First-principles data

We ran r²SCAN+rVV10 on a neutral vacancy on the hydrogen sublattice in delta-TiH2 (48-atom simulation cell) and found that its electronic DOS in a window of about ±0.4 eV centered on the Fermi energy is 0.459 states/eV per atom.
We ran RPBE on a neutral Rh vacancy (next to 4 Hf, 1 In, 3 Li and 6 Rh) in LiHf2Rh4In (R-3m) (32-atom cell) and found that its electronic DOS in a window of about ±0.4 eV centered on the Fermi energy is 0.390 states/eV per atom.